We ran HSE06 on orthorhombic Li$_{2}$TlCl$_{3}$ [Immm] and found that its E$_{f}$ is -1.65 eV atom⁻¹.
We ran MACE-MPA-0 (machine-learned potential) on BaGaSi [Pmmm] and found that its E$_{f}$ is -0.45 eV atom⁻¹.
When trigonal MgCdMn$_{4}$Te$_{6}$ [P3m1] is calculated with PBEsol (remark: not the ground state), the B$_{0}$ is 39 GPa.
We ran TASK on monoclinic Sr$_{2}$CAs$_{2}$BrI [Cm] and found that its directionally averaged hole effective mass (harmonic mean) is 0.588 m_e.
When monoclinic LiAgAl$_{2}$TeSe$_{3}$ [Cm] is calculated with HSE06, the calculated energy band gap is 2.04 eV.
We ran MS-B86bl on NbTaW2Si2 [Fmm2] and found that its calculated energy band gap is 0.00 eV.
We ran PBEsol+D3(BJ) on MgHgSnPbP4 [I-4] and found that its E$_{f}$ is 0.02 eV atom⁻¹.
When cubic MnNiPtAl [F$\bar{4}$3m] is calculated with MACE-MPA-0 (machine-learned potential), the atomic volume is 13.6 Å³/atom.
We ran PET-MAD-S 1.6 (machine-learned potential) on tetragonal MoIr [P4/mmm] (remark: without LO-TO splitting) and found that its top zone-centre optical mode is 162 cm⁻¹.
When monoclinic BaSr$_{2}$Pb$_{3}$S$_{6}$ [C2/m] is calculated with PBEsol, the frequency of the lowest Γ-point optical mode (negative values denote imaginary frequencies) is 46.07 cm⁻¹, the one-third of the trace of the high-frequency dielectric tensor is 7.519 and the orientationally averaged refractive index in the long-wavelength limit is 2.742.
When HfSn2GeO8 [Cmm2] is calculated with PBEsol, the B$_{0}$ is 207 GPa.
We ran r2SCAN on CsMg2Cd2P3 [P4mm] and found that its atomic volume is 25.7 Å³/atom.
We ran r2SCAN on Cd2Hg2SeTe3 [Pmm2] and found that its E$_{f}$ is -0.40 eV atom⁻¹.
We ran r2SCAN on orthorhombic WRu$_{2}$Ir [Ama2] and found that its ρ(300 K) is 17.9 μΩ cm.
When orthorhombic Au$_{2}$ZnSiS$_{4}$ [Pmn2$_{1}$] ((001)-plane biaxial strain: -1.2%) is calculated with PBEsol, the atomic volume is 19.8 Å³/atom.
When monoclinic CdZn$_{2}$SeTe$_{2}$ [P2] (+2.4% uniaxial strain parallel to [010]) is calculated with r2SCAN, the atomic volume is 26.0 Å³/atom.